Relaxed structures from a DFT study of interstitial H near the interface of Al2O3 on Si(001)

They can include metastable forms and reference structures, such as a clean host or a free molecule. Learned potentials proposed many of the starting structures, and made any amorphous part.

A periodic cell (Al108H9O186Si208, net moment 1 μB), relaxed in HSE06:
511
Lattice="10.8885 10.8885 0 -10.8885 10.8885 0 0.0498 0.3116 31.9149" pbc="T T T"
O 1.415 4.239 0.08
O -6.878 7.099 0.126
O 4.018 7.101 0.119
O 1.413 15.12 0.084
Si -2.53 2.591 0.545
Si 0.211 5.303 0.535
Si -5.803 5.931 0.536
Si 5.091 5.931 0.533
Si -4.895 10.432 0.506
Si 5.987 10.429 0.493
Si 0.211 16.183 0.543
Si -2.524 13.478 0.551
Si -0.207 0.465 0.681
Si 2.533 3.192 0.721
Si -7.874 8.253 0.729
Si 3.024 8.264 0.709
Si -3.168 8.776 0.665
Si 7.719 8.775 0.659
Si -0.202 11.354 0.682
Si 2.533 14.076 0.724
Si 1.358 6.988 1.787
Si 6.782 6.985 1.849
Si -4.026 12.234 1.839
Si 6.84 12.236 1.816
Si 1.359 17.851 1.817
Si -1.351 4.181 1.88
Si -4.11 6.986 1.85
Si -1.409 9.723 1.891
Si 9.477 9.719 1.888
Si -1.346 15.064 1.893
Si 1.404 1.561 1.982
Si 4.088 4.354 1.982
Si -6.596 9.678 2.004
Si 4.295 9.676 2.003
Si 1.409 12.444 1.988
Si 4.086 15.24 1.985
Si 5.499 13.735 3.148
Si -2.708 5.605 3.173
Si 0.021 8.333 3.174
Si 2.831 11.046 3.244
Si -8.061 11.05 3.239
Si -5.383 13.737 3.152
Si -2.705 16.492 3.177
Si 0.017 19.216 3.179
Si -0.02 2.875 3.328
Si 2.69 5.701 3.284
Si 8.161 11.041 3.328
Si -0.013 13.755 3.34
Si 2.691 16.556 3.32
Si -5.366 8.278 3.386
Si 5.525 8.274 3.383
Si -2.696 11.041 3.359
Si -4.055 4.225 4.544
Si 1.36 4.3 4.605
Si -1.347 6.977 4.558
Si -9.478 9.681 4.553
Si 1.409 9.679 4.557
Si -6.744 12.434 4.595
Si 4.146 12.434 4.6
Si -4.047 15.11 4.551
Si -1.343 17.857 4.568
Si -1.38 1.52 4.655
Si -6.8 6.968 4.684
Si 4.089 6.966 4.678
Si -4.021 9.654 4.712
Si 6.868 9.652 4.707
Si -1.337 12.398 4.698
Si 1.37 15.143 4.652
Si 0 0.125 5.903
Si 2.769 2.952 5.899
Si -2.719 2.907 5.985
Si -5.408 5.568 5.956
Si 0.006 5.636 5.971
Si 5.481 5.566 5.955
Si -8.158 8.345 5.995
Si -2.653 8.295 6.018
Si 2.739 8.346 5.989
Si 8.238 8.295 6.019
Si 0.065 11.02 5.971
Si -5.409 11.064 5.997
Si 5.479 11.057 5.992
Si -2.708 13.79 5.992
Si 2.763 13.769 5.971
Si 0.011 16.512 5.98
Si 1.167 1.749 7.076
Si 4.123 4.231 7.331
Si -1.364 4.284 7.333
Si -4.037 6.918 7.335
Si 6.843 6.927 7.336
Si 1.388 6.976 7.342
Si -6.724 9.636 7.339
Si -1.285 9.671 7.345
Si 4.108 9.692 7.346
Si 9.604 9.677 7.349
Si 1.41 12.392 7.335
Si -1.334 15.141 7.347
Si 4.128 15.118 7.328
Si 1.393 17.854 7.35
Si -4.041 12.411 7.362
Si 6.838 12.416 7.355
H -8.803 11.73 8.049
Si -0.025 2.925 8.688
Si -2.692 5.606 8.722
Si 2.773 5.601 8.68
Si -5.38 8.285 8.696
Si 0.052 8.331 8.719
Si 5.482 8.312 8.686
Si -2.651 11.036 8.697
Si 2.753 11.035 8.715
Si 8.23 11.042 8.689
Si -5.414 13.771 8.701
Si 0.033 13.755 8.69
Si 5.472 13.777 8.704
Si -2.682 16.484 8.721
Si 2.778 16.48 8.689
Si 0.057 19.217 8.716
Si -7.871 10.769 8.991
Si 1.412 4.229 10.023
Si -4.009 9.663 10.043
Si 6.871 9.667 10.036
Si 4.121 12.4 10.041
Si 1.406 15.118 10.033
Si -1.312 1.501 10.08
Si -4.038 4.227 10.067
Si -6.746 6.934 10.071
Si 4.138 6.943 10.064
Si -1.318 6.982 10.056
Si 1.397 9.678 10.095
Si -6.697 12.405 10.113
Si -1.313 12.396 10.089
Si -4.04 15.115 10.069
Si -1.318 17.871 10.057
Si 1.391 20.495 10.168
Si 2.744 2.844 11.393
Si -2.703 2.855 11.436
Si -5.348 5.605 11.446
Si 0.054 5.609 11.366
Si -2.666 8.32 11.448
Si 2.767 8.295 11.42
Si 8.216 8.322 11.441
Si -5.317 11.056 11.411
Si 5.527 11.064 11.363
Si -2.705 13.745 11.445
Si 2.747 13.736 11.393
Si -5.352 16.499 11.44
Si 0.053 16.499 11.376
Si 0.036 0.143 11.481
Si -8.112 8.25 11.468
Si 0.034 11.029 11.479
Si -1.339 4.287 12.699
Si -6.691 9.677 12.68
Si 4.191 9.684 12.67
Si -6.721 15.063 12.692
Si 4.168 15.061 12.697
Si -1.341 15.176 12.706
Si 1.39 6.929 12.779
Si -9.476 12.402 12.818
Si 1.409 12.405 12.815
Si 6.839 12.369 12.83
Si 1.391 17.787 12.816
Si -3.979 6.961 12.855
Si -1.357 9.682 12.857
Si 9.529 9.68 12.852
Si -4.02 12.369 12.868
Si -3.981 17.85 12.851
Si 2.831 5.515 14.009
Si 2.836 16.382 14.034
Si -0.043 2.94 14.057
Si -5.353 8.414 14.115
Si 5.533 8.419 14.102
Si -8.017 10.984 14.064
Si 2.868 10.989 14.06
Si -0.042 13.826 14.063
Si -2.599 5.566 14.222
Si 0 8.271 14.164
Si 5.461 13.75 14.166
Si -5.427 13.752 14.17
Si -2.603 16.457 14.225
Si -0.003 19.157 14.168
Si -2.71 11.032 14.3
Si 8.157 11.034 14.273
Si -6.725 6.956 15.271
Si 4.163 6.962 15.26
Si 1.448 4.186 15.359
Si -9.436 9.661 15.36
Si 1.455 9.662 15.358
Si 1.448 15.062 15.374
Si -1.384 1.652 15.518
Si -1.372 12.54 15.536
Si -4.042 15.083 15.529
Si 6.85 15.081 15.524
Si -6.779 12.363 15.554
Si 4.11 12.363 15.553
Si -1.28 6.937 15.678
Si -4.109 9.681 15.719
Si 6.776 9.683 15.709
Si -1.284 17.826 15.682
Si -10.414 11.486 16.395
Si 0.484 11.48 16.408
Si -5.176 5.894 16.647
Si 5.707 5.9 16.644
Si 2.684 8.126 16.614
Si -8.726 13.17 16.56
Si 2.168 13.162 16.572
Si 2.681 19.013 16.617
Si 0.527 5.8 16.757
Si 0.524 16.686 16.76
Si -2.903 8.098 17.026
Si -2.924 13.614 17.045
Si 7.963 13.612 17.041
Si -2.907 18.991 17.024
O 1.578 7.012 17.146
Si -5.283 11.322 17.088
Si 5.605 11.321 17.086
O 1.574 17.899 17.15
O -4.024 6.906 17.284
O -4.032 17.802 17.282
O -3.914 12.272 17.506
O 6.975 12.27 17.503
H 0.161 0.308 17.824
H 4.929 5.344 17.766
O -7.299 8.709 17.801
O 3.593 8.708 17.799
H 0.172 11.182 17.835
H 4.945 16.215 17.771
O 2.181 2.355 18.222
O 0.442 5.042 18.206
O 2.19 13.241 18.233
O 0.439 15.929 18.211
O -2.358 8.749 18.393
O 8.523 8.756 18.39
O -2.602 3.344 18.47
O -2.602 14.235 18.474
O -5.686 11.268 18.721
O 5.204 11.267 18.721
Al 1.067 3.624 19.247
O -9.4 10.032 19.29
O 1.496 10.029 19.295
Al -9.276 11.74 19.282
Al 1.615 11.738 19.287
Al 1.07 14.512 19.25
Al -3.858 11.776 19.405
Al 7.03 11.777 19.404
Al -7.159 8.263 19.458
Al 3.729 8.265 19.458
O 2.502 4.665 19.605
O -5.461 7.605 19.619
O 5.428 7.606 19.62
O -2.102 11.494 19.605
O 8.786 11.494 19.604
O 2.504 15.556 19.604
O 0.347 2.05 19.682
O 0.347 12.937 19.682
Al 1.162 6.042 19.755
O -5.476 15.587 19.831
O 5.413 15.587 19.833
Al 1.161 16.931 19.756
O -2.969 5.608 19.863
Al -2.239 9.631 19.93
Al 8.648 9.632 19.93
O -2.97 16.498 19.864
O 2.246 7.471 20.002
O 2.244 18.361 20.002
Al -3.251 3.772 20.143
Al -4.63 6.149 20.052
O -0.196 7.198 20.099
Al -3.252 14.661 20.146
Al -4.63 17.038 20.052
O -0.197 18.087 20.098
O -3.977 10.162 20.304
O 6.911 10.164 20.307
O -4.304 13.182 20.312
O 6.584 13.183 20.311
Al 0.857 8.775 20.359
Al -6.441 11.102 20.404
Al 4.45 11.101 20.405
Al 0.855 19.666 20.357
O -7.985 11.944 20.495
O 2.904 11.941 20.5
Al -1.053 1.597 20.627
Al 3.906 4.423 20.585
O 0.281 4.67 20.574
Al -1.053 12.486 20.627
Al 3.906 15.311 20.586
O 0.286 15.557 20.579
Al -1.767 6.628 20.703
O -6.6 9.408 20.686
O 4.29 9.408 20.687
Al -1.769 17.518 20.704
O -0.72 9.618 20.81
O -0.722 20.507 20.81
Al -4.863 8.721 20.964
Al 6.026 8.72 20.965
O -2.811 8.103 21.083
O -2.812 18.992 21.082
O -1.817 3.126 21.157
O -1.817 14.015 21.158
O -6.749 13.916 21.634
O 4.14 13.917 21.634
O -4.77 6.601 21.799
O 6.119 6.601 21.799
O -5.653 11.617 21.915
O 5.236 11.618 21.916
O -0.272 0.923 22.039
O 3.416 5.489 22.015
O -0.27 11.811 22.039
O 3.415 16.378 22.016
Al -0.447 4.435 22.143
O 1.376 9.196 22.116
Al -8.069 12.785 22.054
Al 2.823 12.783 22.058
Al -5.03 13.383 22.063
Al 5.859 13.384 22.062
O -3.952 14.937 22.055
O 6.937 14.938 22.054
Al -0.449 15.324 22.145
O 1.375 20.086 22.115
O -1.798 5.688 22.23
O -1.799 16.576 22.23
O 1.539 3.107 22.383
O 1.542 13.993 22.387
Al -0.243 10.028 22.518
Al -0.244 20.917 22.517
O -4.672 9.135 22.73
O 6.22 9.135 22.731
Al 4.663 6.46 22.759
Al 4.663 17.349 22.759
Al -2.679 8.438 22.885
Al 8.208 8.439 22.886
Al -4.22 10.927 22.907
Al 6.671 10.928 22.906
O -3.52 12.554 22.908
O 7.37 12.555 22.907
Al -2.557 3.116 22.964
Al 2.179 4.637 22.98
Al -2.557 14.003 22.964
Al 2.179 15.525 22.981
Al -3.66 5.57 23.098
O 0.726 5.598 23.054
Al -3.66 16.458 23.098
O 0.725 16.485 23.056
O -0.891 8.298 23.183
O -0.892 19.186 23.183
O -6.902 7.96 23.257
O 3.988 7.961 23.256
O -2.54 10.21 23.251
O 8.352 10.211 23.25
O -8.712 11.766 23.32
O 2.178 11.762 23.322
O -0.811 3.162 23.431
Al -8.459 8.758 23.408
Al 2.431 8.758 23.409
O -0.811 14.05 23.432
Al 0.436 1.801 23.5
Al 0.437 12.689 23.501
Al 0.021 6.986 23.944
Al 0.02 17.874 23.945
O -3.23 7.145 23.956
O -5.591 13.616 23.97
O 5.297 13.617 23.968
O -5.395 16.45 23.992
O 5.494 16.451 23.992
O -3.229 18.033 23.957
O -0.142 10.817 24.241
O -0.138 21.704 24.241
O -2.919 4.347 24.303
Al -5.906 9.173 24.273
Al 4.984 9.173 24.272
O -2.919 15.235 24.303
O 2.992 4.141 24.444
O 2.992 15.03 24.445
O -5.159 10.822 24.491
O 5.731 10.822 24.49
O 1.472 7.83 24.573
O 1.471 18.719 24.573
O -7.688 9.746 24.719
O 3.202 9.744 24.722
Al -6.131 15.087 24.708
Al 4.758 15.087 24.708
Al -1.754 10.474 24.834
Al 9.137 10.474 24.834
Al -8.741 11.324 25.076
Al 2.15 11.324 25.078
Al -5.804 12.306 25.088
Al 5.085 12.307 25.086
O 1.053 2.05 25.283
O 1.054 12.938 25.284
O -0.617 6.148 25.357
O -0.618 17.036 25.358
Al -2.006 5.064 25.588
Al -3.487 7.678 25.643
Al 7.403 7.677 25.644
O -5.175 8.29 25.643
O 5.715 8.287 25.64
Al -2.007 15.951 25.588
O -2.329 9.038 25.695
O 8.56 9.039 25.694
O -7.436 12.451 25.677
O 3.454 12.452 25.677
Al 2.337 3.136 25.847
Al 2.337 14.026 25.847
Al 2.011 8.438 26.192
O -2.345 11.476 26.188
O 8.546 11.478 26.185
Al 2.009 19.326 26.193
O -3.154 6.1 26.438
O -9.441 10.221 26.438
O 1.446 10.221 26.436
O -3.154 16.987 26.439
O -6.378 15.226 26.484
O 4.511 15.229 26.483
O 1.859 4.882 26.606
O -5.011 12.891 26.569
O 5.878 12.894 26.565
O 1.859 15.773 26.608
O -1.012 4.223 26.808
O 3.478 7.43 26.75
O -1.013 15.111 26.81
O 3.477 18.322 26.754
Al 0.285 5.748 26.92
Al 0.284 16.636 26.921
Al 3.418 5.699 27.061
Al 3.418 16.59 27.062
O 0.81 7.521 27.181
Al -3.531 12.251 27.188
Al 7.358 12.251 27.182
O 0.807 18.409 27.18
Al -5.69 8.113 27.417
Al 5.197 8.109 27.412
Al -2.655 9.756 27.352
Al 8.233 9.755 27.351
O -3.634 8.288 27.666
O 7.255 8.287 27.665
Al -10.469 10.861 27.746
Al 0.418 10.864 27.742
O -8.119 13.759 27.714
Al -6.145 13.751 27.687
O 2.769 13.761 27.712
Al 4.743 13.753 27.684
O -0.945 9.728 27.941
O -0.946 20.616 27.941
Al -1.212 2.981 27.991
Al -1.214 13.871 27.995
Al -3.264 6.591 28.161
O -3.827 10.882 28.228
O 7.059 10.882 28.221
O -2.922 13.535 28.174
O 7.968 13.535 28.169
Al -3.264 17.478 28.163
O -0.265 1.524 28.327
O -5.224 6.542 28.258
O 5.664 6.541 28.257
O -0.266 12.414 28.328
O -6.189 9.423 28.384
O 4.694 9.425 28.368
O -1.446 6.896 28.529
Al -0.24 8.14 28.475
O -1.448 17.784 28.533
Al -0.243 19.028 28.474
O 0.512 5.237 28.682
O 0.511 16.126 28.684
Al 1.912 4.202 28.789
O 3.334 5.272 28.834
O -6.444 12.242 28.791
O 4.444 12.243 28.786
Al 1.913 15.092 28.788
O 3.334 16.162 28.834
O -9.085 10.954 28.94
O 1.802 10.958 28.934
Al 2.716 12.44 28.948
Al -8.173 12.438 28.951
O -5.271 14.668 28.959
O 5.617 14.669 28.957
Al -5.425 10.748 29.132
Al 5.459 10.746 29.121
O -2.919 5.229 29.282
O -2.919 16.117 29.286
Al 5.013 5.401 29.415
Al 5.013 16.29 29.416
Al -3.587 14.529 29.532
Al 7.301 14.529 29.524
Al -1.071 5.416 29.614
Al -1.07 16.305 29.62
O -0.986 3.516 29.675
O -0.985 14.405 29.679
O 1.652 2.721 29.855
O 0.558 8.617 29.874
O 1.654 13.611 29.854
O 0.557 19.503 29.871
Al -0.021 2.093 30.166
Al -0.018 12.982 30.168
Al -9.492 9.961 30.382
Al 1.402 9.964 30.377
O 5.697 10.894 30.839
O -5.184 10.908 30.851
O -10.487 11.35 31.038
O 0.407 11.35 31.04
O -5.373 16.463 31.035
O 5.51 16.465 31.038
O -0.607 6.013 31.169
H -2.694 8.707 31.201
H 8.194 8.702 31.196
O -3.351 14.064 31.159
O 7.535 14.064 31.15
O -0.606 16.898 31.177
O -8.297 9.619 31.525
O 2.623 9.629 31.494
H -7.515 13.752 31.551
H 3.376 13.75 31.555
O -1.108 2.007 31.887
O -1.101 12.897 31.89
